Computed values

Formula, Symmetry, Case, Method, Remark, Result
reaction Ir(MeCp)(cod)* → Ir(MeCp)* + cod* on Ir(211) precovered with 7.7 O per nm², -, "1.82 nm² cell, cod: 1,5-cyclooctadiene", harmonic transition-state theory on rev-vdW-DF2, "this method missed its lab check on clean surfaces' barriers; an adsorbed state may be short-lived; DFT didn't follow the whole path; may be too fast, as any rise to the separated fragments isn't counted", log10 of the forward rate constant in s⁻¹ at 200 °C 0.5; log10 of the forward rate constant in s⁻¹ at 300 °C 2.8; log10 of the forward rate constant in s⁻¹ at 400 °C 4.3
Cu replacing Ga near the interface of an amorphous Al₂O₃ layer on amorphous InGaZnO₄, -, 1.9 angstroms inside the InGaZnO₄ (amorphous) from interface 1, HSE, one site in one model; a metastable level; includes a wider rearrangement of the stack; its depth differs with its charge, "E_t − E_v (+1/0), a-InGaZnO₄ 1.21 eV"
GaAl3P4, P-43m, "interstitial Co, an ordered alloy", r²SCAN with HSE06 band edges, a lower state may be missing, upper limit of the stable charge-state range 1 e; minimum stable charge state -1 e
amorphous GeO₂ network, -, "one triplet O2 molecule, most stable location in one simulation box, center-to-nearest-atom distance in undisturbed glass: 3.15 Å, shortest O···O contact: 3.05 Å", r²SCAN+rVV10, not checked against measurements; a learned potential made the glass; the search can miss sites where the gas takes an electron or reacts, E(host + dissolved gas) − E(host) − E(free gas) -0.35 eV; E_sol(with ZPE) − E_sol(without ZPE) 0.02 eV
a-InGaZnO (In:Ga:Zn = 1:2:1), -, "O atom (bonded to 3 Ga and 1 Zn at 1.86 to 2.24 Å), no defects, quench #7", r²SCAN, such values missed their lab check; a learned potential made the glass, C_Q(¹⁷O) 3.41 MHz; asymmetry parameter η of the electric field gradient tensor 0.22
hydroxylated MgO(111) at a bridging-OH coverage of 13.1 per nm², -, "band of the O-H stretch of OH bonded to three Mg (2 modes per cell) at the reacting site after the step O-H* + Hf(NMe2)4 → O-Hf(NMe2)3* + HNMe2, cell area 0.9 nm²", GGA-PBEsol, such values missed their lab check in r2SCAN+rVV10; the product may have lower forms, harmonic band position averaged over modes with intensities as weights 3770 cm⁻¹
elementary step SiH₃Cl* → SiH₃* + Cl* on the Co/Si-terminated CoSi(100) surface precovered by 3.2 Me-amd nm⁻², -, "1.56 nm² cell, Me-amd: N,N'-dimethylacetamidinate", optB88-vdW//rev-vdW-DF2, the same calculation in rev-vdW-DF2 missed its lab check on clean surfaces' barriers; the layer has a lower arrangement that the search missed; the clean surface's cell may differ in width, "change in transition-state energy from the clean surface, with both energies relative to the gas 1.15 eV"
gaseous Cr(C2H4)(CO)4, -, name: tetracarbonyl(ethylene)chromium, PBE0-D3(BJ)//ωB97X-D3(BJ), not checked against measurements, vertical IE 7.83 eV; EA_vert 1.31 eV; adiabatic electron affinity 1.64 eV; anion VDE 2.33 eV
F diffusion along the coincidence interface of Rh(111) with N-terminated WC-type TaN(0001), -, "matched at 16:13 surface cells, rotated by 13.9°, TaN strained by 1.5% and 1.5%", r²SCAN, this method missed its lab check; an idealized interface; some host atoms leave their sites in the lowest form; the defect probably lies lower away from the interface, "activation energy in the easiest direction minus the bulk value -0.48 eV; activation energy in the easiest direction minus the bulk value, plus the segregation energy -2.38 eV"
Pca2_1 ZrO₂ (100) slab in vacuum (3 cation layers), -, "polar axis along c, clean surfaces", HSE06 on r²SCAN+rVV10 geometries, not checked against measurements; it may have no barrier to the lower form; only metastable, surface formation energy (mean of both faces) 1.77 J/m2; energy with respect to the bulk monoclinic (P21/c) phase 1009.4 meV per cation; magnitude of the vacuum-level offset between the two faces 0.27 eV
the product complex of the gas-phase protolysis Ti(N(CH3)2)3Cp + HCOOH → Ti(N(CH3)2)2(HCOO)Cp + HN(CH3)2, -, singlet, ωB97M-V//ωB97X-D3(BJ), not checked against measurements, H − H(separated reactants) at 298 K -105.2 kJ mol⁻¹
isolated-molecule (gas-phase) reaction Sb(N(CH₃)₂)3 + HCl → Sb(N(CH₃)₂)2Cl + HN(CH₃)₂, -, -, PW6B95-D3(BJ)//ωB97X-D3(BJ), -, enthalpy change from reactants to products at 298 K -86.8 kJ mol⁻¹
reaction HCOOH* → HCO* + OH* on Rh(211) precovered with 1.7 (EtCp) per nm², -, surface cell area 1.78 nm², harmonic transition-state theory on rev-vdW-DF2, this method missed its lab check on clean surfaces' barriers; any barrier to entering the layer is left out, "log10 of the reactive sticking coefficient at 300 °C, neglecting site blocking by the layer -0.7"
(100) TiO₂/GeO₂ SL (anatase), -, "2 and 2 cation planes in turn, stress-free, space group Pmna, the ideal anatase cell's axes", GGA-PBEsol, the same calculation in r2SCAN+rVV10 missed its lab check, frequency of the a-polarised soft phonon 283 cm⁻¹; frequency of the soft mode polarized along b 269 cm⁻¹; soft TO mode frequency for E ∥ c 303 cm⁻¹; soft-mode dielectric strength normalised to the sum over all polar phonons (E ∥ a) 0.55; Δε_soft/ε_ion along b 0.52; soft-mode dielectric strength normalised to the sum over all polar phonons (E ∥ c) 0.24
the aqueous reaction H2O2 + AlCl2(AsH2)(H2O) → H2O + AlCl2(OAsH2)(H2O), -, "undissociated molecules at 1 mol/L in pure water, no explicit solvent", r²SCAN-D4/SMD//B3LYP-D4, checked against only a few measurements, change in Gibbs energy on reaction at 25 °C -384.5 kJ mol⁻¹
2H-AlN, -, "complex of an O-on-N substitution and a Si-on-Al substitution, charge -1, spin 1/2, about Cs symmetry, nucleus: Si with 3 N at 1.83 to 1.96 Å, part of the defect and with the most spin", HSE, -, site spin magnetisation (Voronoi-cell integration) 0.264 electrons; atomic s spin population ρ_s (PAW sphere) -0.012 electrons; net p-electron spin within the atom's projector augmented-wave sphere 0.059 electrons; d-orbital spin population in the atom's PAW sphere 0.028 electrons